Calculated properties

[HSE06-D3(BJ) on r²SCAN+rVV10 geometries] one He atom on free-standing graphene with a divacancy whose 4 rim atoms are replaced by N (remark: r2SCAN+rVV10 missed its lab check on the few such cases measured): adsorption energy (in its physisorption well, negative if bound) = -0.019 eV
[HSE06 hybrid DFT] α-quartz SiO2 (space group P3_221, no. 154), gallium-on-silicon substitution complexed with a carbon-on-oxygen substitution (Ga_{Si}–C_{O}), charge 0, spin 1/2, about C1 symmetry, nucleus: Si with 4 O at 1.61 to 1.64 Å, 2.91 Å from the atom with the most spin: net spin on the atom (in its Voronoi cell) = 0.011 electrons, net s spin on the atom (in its PAW sphere) = 0.002 electrons, net p spin on the atom (in its PAW sphere) = 0.004 electrons, net d spin on the atom (in its PAW sphere) = 0.004 electrons
[r²SCAN+rVV10//rev-vdW-DF2] the reaction AlH(CH3)2Br* + TiBr3* → Al(CH3)2Br* + TiHBr3* on Al-terminated γ-TiAl(110) (remark: this method puts whole depositions too far uphill; a bond is so stretched that an adsorbate may be little more than its pieces; the energy of spin polarization is rev-vdW-DF2's; the slab's lower magnetic state isn't used): reaction energy (each species adsorbed separately) = -0.41 eV
[optB88-vdW//rev-vdW-DF2] *SiCl3N(C(CH3)(NCH3))(CH3) → *Me-amd + *SiCl3 on CoSi2(111) (Si-term.), Me-amd: N,N'-dimethylacetamidinate (remark: the same calculation in rev-vdW-DF2 missed its lab check; only an estimate, as no saddle converged): energy of the transition state relative to the gas-phase reactant = 0.07 eV
[transition-state theory on optB88-vdW//r²SCAN+rVV10 (no better than guessing on published processes)] clean Ru(0001) surface versus an a-SiO2 surface with 4.1 OH groups per nm², initial uptake of tricarbonyl(trimethylenemethane)ruthenium after the inhibitor acetylacetone (enol) (100 Pa; a full layer wherever it stays), partial pressure of the precursor: 10 Pa (remark: r2SCAN+rVV10 missed its lab check on sticking probabilities; first steps on ideal surfaces, not a film's selectivity; one patch of a glass that a learned potential made; the reference surface relaxed to a lower form; the slab has a lower form; this approach missed its lab check on selectivity; uptake on Ru(0001) is rough): log10 of the uptake rate on Ru(0001) over that on SiO2 (150 °C) = -4.6
[PBE0-D3(BJ)] gas-phase reaction Si(CH3)3(N(C(CH3)(NCH(CH3)2))(CH(CH3)2)) → Si(CH3)3(N(C(CH3)(NCHCH3))(CH(CH3)2)) + CH3 (remark: not checked against measurements): reaction enthalpy at 298 K = 294.3 kJ/mol, reaction entropy at 298 K and 1 bar = 193 J/(mol K)
[transition-state theory on ωB97M-V//r²SCAN+rVV10] a-Si3N4 with 4.3 NH2/nm² and 4.3 NH/nm², (cyclopentadienyl)tris(dimethylamido)hafnium adsorbed on a full inhibitor layer of acetic acid (bound by AcOH + NH2* → C2H3O2* + NH3; 4.3 per nm²), less one molecule per cell,, lateral cell area: 1.16 nm² (remark: not checked against measurements; one patch of a glass that a learned potential made; the slab has a lower form; with estimated vibrations): Arrhenius activation energy of molecular desorption (250 °C) = 0.99 eV, log10 of the rate constant of molecular desorption in s⁻¹ (150 °C) = 7.2, log10 of the rate constant of molecular desorption in s⁻¹ (250 °C) = 9.5, log10 of the rate constant of molecular desorption in s⁻¹ (350 °C) = 11.0
[rev-vdW-DF2] C5H5 adsorbed on Pt(111), simulation cell of 1.69 nm² in the surface plane (remark: not checked against measurements): mean formation energy per adsorbate (0.6 per nm², against CH4(g) and H2(g)) = 3.87 eV, mean formation energy per adsorbate (1.2 per nm², against CH4(g) and H2(g)) = 3.98 eV, mean formation energy per adsorbate (1.8 per nm², against CH4(g) and H2(g)) = 4.10 eV, mean formation energy per adsorbate (2.4 per nm², against CH4(g) and H2(g)) = 4.22 eV, mean formation energy per adsorbate (3.0 per nm², against CH4(g) and H2(g)) = 4.57 eV, mean formation energy per adsorbate (4.1 per nm², against CH4(g) and H2(g)) = 5.11 eV
[CCSD(T)//PBE0-D3(BJ)] gas-phase reaction [BMe2(OMe)]2 → 2 BMe2(OMe) (remark: not checked against measurements): dissociation enthalpy at 298 K = 29.4 kJ/mol
[HSE06 on r²SCAN geometries] amorphous Ga2O3, O atom (bonded to 3 Ga; to 4 Ga without the defect; 3.91 Å from the defect) at an O vacancy holding one H (charge -1; as H on metal; the missing O was bonded to 4 Ga; nearest metals Ga at 1.2 Å, Ga at 1.5 Å, Ga at 3.2 Å, Ga at 3.4 Å and Ga at 3.4 Å) (remark: such values missed their lab check; a learned potential made the glass; metals trap two of the electrons, and in HSE06 such forms are almost never as stable as charge +1): quadrupole coupling C_Q of ¹⁷O = 4.27 MHz
[HSE06 hybrid DFT] self-trapped holes (a peroxide at charge +2) in amorphous In2O3, mean over sites at the top of the valence band, Fermi level at the conduction band minimum, against the perfect film (remark: a learned potential made the glass; not checked against measurements, and a related check on crystals missed): formation energy (charge +2) = 2.05 eV
[r2SCAN meta-GGA] low-density amorphous InGaZnO4 (4.75 g/cm³), O atom (bonded to 1 In and 2 Zn; 2.97 Å from the defect) at an O vacancy holding one H (charge +1; as H on metal; the missing O was bonded to 1 Ga and 3 Zn; nearest metals Ga at 1.7 Å, Zn at 2.0 Å, Zn at 2.3 Å, Zn at 2.6 Å and Ga at 3.8 Å) (remark: such values missed their lab check; a learned potential made the glass): quadrupole coupling C_Q of ¹⁷O = 5.55 MHz, field-gradient asymmetry η = 0.37
[HSE06 on r²SCAN geometries] amorphous mixed oxide of indium, gallium and zinc in the atomic proportions 2:1:1, In atom (neighbours O at 2.06, 2.07, 2.08, 2.13 and 2.50 Å; nearest metal Ga at 3.11 Å; 2.34 Å from the defect) at an O vacancy (charge +1; the missing O was bonded to 3 In and 1 Zn; nearest metals In at 2.0 Å, Zn at 2.1 Å, In at 2.3 Å, In at 2.3 Å and In at 3.7 Å) (remark: a learned potential made the glass; it may ionize in a larger cell; this form is never the stable one in HSE06): net s spin on the atom (in its PAW sphere) = 0.011 electrons, net p spin on the atom (in its PAW sphere) = 0.007 electrons, net d spin on the atom (in its PAW sphere) = 0.003 electrons
[HSE06 hybrid DFT] m-HfO2, fluorine-on-oxygen substitution complexed with a fluorine-on-oxygen substitution (F_{O}–F_{O}), charge -1, spin 1/2, on the O site with 3 Hf at a mean 2.08 Å and the O site with 3 Hf at a mean 2.08 Å, about C1 symmetry, nucleus: Hf with 6 O at 2.03 to 2.34 Å, 3.08 Å from the atom with the most spin (remark: hardly checked against measurements for such a metal; the orbital term is left out, and may be large; the isotropic part lacks core polarization): principal ¹⁷⁷Hf hyperfine value (smallest in size) = -0.80 MHz, principal ¹⁷⁷Hf hyperfine value (middle in size) = 4.50 MHz, principal ¹⁷⁷Hf hyperfine value (largest in size) = 15.1 MHz
[DFT-LDA] wurtzite GaN alloyed with Sr and Ge at 12.5% and 12.5% of the cation sites, respectively, fully relaxed, single Ga36Sr6Ge6N48 SQS (remark: the same calculation in r2SCAN+rVV10 missed its lab check): optical permittivity perpendicular to c = 6.24, optical permittivity along c = 6.31
[r²SCAN-D4//ωB97X-D3(BJ)] gas-phase dissociative electron attachment e⁻ + Si(nPr)Cl3 → SiCl3⁻ + nPr (remark: not checked against measurements): thermochemical threshold energy at 0 K = 0.84 eV
[r²SCAN+rVV10] HfO2(-111) (monoclinic, fluorinated surface, 18.3 F/nm²), top Hf atom (originally bonded to already come out onto the surface, 6.3 Å from its site, and has 6 F), restructured surface, 1.31 nm² supercell (remark: the surface has many rebuilt forms, and lower ones may exist; the surface is metastable, as it has a lower form): Bader charge of the Hf atom = 2.85 e, length of the Hf atom's shortest bond to the surface = 2.19 Å
[transition-state theory on rev-vdW-DF2//r²SCAN+rVV10] amorphous MoO3 with an OH density of 4.1 nm⁻², as a model of native Mo oxide, bis(acetylacetonato)dioxomolybdenum adsorbed, lateral cell area: 1.46 nm² (remark: not checked against measurements; one patch of a glass that a learned potential made): Arrhenius activation energy of molecular desorption (250 °C) = 1.47 eV, log10 of the rate constant of molecular desorption in s⁻¹ (150 °C) = 1.6, log10 of the rate constant of molecular desorption in s⁻¹ (250 °C) = 5.0, log10 of the rate constant of molecular desorption in s⁻¹ (350 °C) = 7.3, log10 of the rate constant of molecular desorption in s⁻¹ (450 °C) = 8.9
[HISS] vacant O site in amorphous In–Ga–Zn oxide (In:Ga:Zn = 2:1:2) (remark: a learned potential made the glass; not checked against measurements): standard deviation over samples of the long-range migration barrier from the deepest site (charge +2) = 0.10 eV
[ωB97M-V//PBE0-D3(BJ) in PySCF] gas-phase reaction InCl2(NEt2) → InHCl2 + EtN=CHMe (remark: not checked against measurements): activation enthalpy at 298 K (one step) = 140.9 kJ/mol
[DD-RSH-CAM] monoclinic As2Se3 (space group P21/c), interstitial Cu: distance from the Cu atom to its nearest neighbour, Se (charge +2) = 2.53 Å, distance from the Cu atom to its nearest neighbour, Se (charge +1) = 2.44 Å, distance from the Cu atom to its nearest neighbour, As (charge -1) = 2.38 Å
[r²SCAN-D4//PBE0-D3(BJ)] the gas-phase reaction GeH2(OH2) → GeH2 + H2O (remark: not checked against measurements): bond dissociation enthalpy at 298 K = 60.4 kJ/mol
[r²SCAN+rVV10 on rescaled rev-vdW-DF2 geometries] Mo in place of one Cu atom 1.8 Å below the Cu(100) surface (remark: the same calculation in rev-vdW-DF2 missed its lab check on pure metals): substitution energy (Mo taken from solid Mo, Cu returned to solid Cu) = 1.88 eV, segregation energy (from the like site 5.4 Å deep, negative if this site is favored) = 0.02 eV
[B2GP-PLYP-D3(BJ)//ωB97X-D3(BJ)] gas-phase dissociative electron attachment e⁻ + AlH(tBu) → AlH⁻ + tBu (remark: not checked against measurements): thermochemical threshold energy at 0 K = 1.31 eV
[GGA-PBEsol] Σ5 (001) twist grain boundary in fcc Al (remark: not checked against measurements): work of separation = 1.76 J/m²
[PBE0-D3(BJ)//ωB97X-D3(BJ)] gaseous Nb(NH2), name: amidoniobium (remark: the triplet is spin-contaminated, so the true gap may differ much): electronic energy of the triplet relative to the quintet = 0.59 eV
[GGA-PBEsol] Nb (space group Im-3m, no. 229), [1-11]-oriented step edge on the (110) face, one atomic layer in height, derived from (6 5 -1) without reconstruction, steps separated by terraces of width 14.8 Å: lowering of the step energy by relaxation (per period) = 143 meV, number of missing neighbours per period (within 3.41 Å, beyond the terraces') = 2, step period = 2.85 Å, step height = 2.32 Å
[r²SCAN+rVV10 with HSE06 band edges + a hydrogenic model with r²SCAN's band mass] zinc-blende GaSb (space group F-43m, no. 216), carbon-on-antimony substitution (C_{Sb}) (remark: an unsure finite-size correction; spin-orbit coupling matters here, and is left out; this method missed its lab check): transition level above valence band (0/-1) = 0.02 eV, transition level below conduction band (0/-1) = 0.86 eV
[rev-vdW-DF2] HF(ads) on F-precovered Ru(0001) with an F areal density of 9.8 × 10^14 cm⁻², simulation cell of 1.02 nm² in the surface plane (remark: this method missed its lab check on clean surfaces; an adsorbed state may be short-lived; it binds differently on the clean surface): change in adsorption energy from the clean surface (positive if weaker) = -0.52 eV
[DD-RSH-CAM] FeSi-type RuSi, oxygen-on-silicon substitution (O_{Si}) (remark: a further charge may be stable; this method missed its lab check): only stable charge = 0.00 e
[RPBE on r²SCAN geometries] Al3Sc (space group Pm-3m, no. 221), molybdenum diffusion via vacancies, substitutional on the Al site, paired with V_Al (remark: not checked against measurements): solute-vacancy binding energy (positive if they attract) = 0.11 eV
[r²SCAN+rVV10] Ta in place of Hf paired with N in place of O at the 180° domain wall on (010) in polar orthorhombic (Pca21) HfO2, Pbca-like wall with tetragonal mode reversed and polar layers in registry, q = 0, defect pair at (0, 0, 0) and (0.25, -0.25, 0.25) in the nonpolar parent cell, 3-fold coordinated O site, one pair per 53 Å² of wall: shortest bond of Ta (at its best place at the wall) = 1.90 Å, Bader charge of Ta (at its best place at the wall) = 2.90 e, shortest bond of N (at its best place at the wall) = 1.90 Å, Bader charge of N (at its best place at the wall) = -1.60 e, shortest bond of Ta (in its preferred domain) = 1.91 Å, Bader charge of Ta (in its preferred domain) = 2.92 e